Calculated properties

When monoclinic Fe₆IrRh₂Au₃ intermetallic (space group C2/m, No. 12) is calculated with PET-OMat-S (machine-learned potential), the cell volume per atom is 14 Å3/atom.

When hexagonal magnesium gold arsenide MgAuAs (space group P6₃mc, No. 186) is calculated with GGA-PBEsol (remark: without LO-TO splitting), the ω_max(Γ) is 217 cm⁻¹.